Simulation summary

When monoclinic LiBaNpO<sub>5</sub> (space group C2/c, monoclinic) is calculated with r2SCAN shifted to the HSE06 gap+SOC, the static refractive index n(0) is 1.98, the electronic contribution to the dielectric constant is 3.93, the refractive index at 589 nm is 2.06, the long-wavelength birefringence is 0.074, the birefringence value (Δn) at λ = 589 nm is 0.061 and the threshold energy for direct absorption of 1 per micrometer is 2.89 eV.

We ran r2SCAN+rVV10 shifted to the HSE06 gap on K2MgUS4 (space group P2/m) and found that its static refractive index n(0) is 2.12, its electronic contribution to the dielectric constant is 4.51, its refractive index at 589 nm is 2.24, its long-wavelength birefringence is 0.194, its birefringence value (Δn) at λ = 589 nm is 0.322 and its threshold energy for direct absorption of 1 per micrometer is 2.63 eV.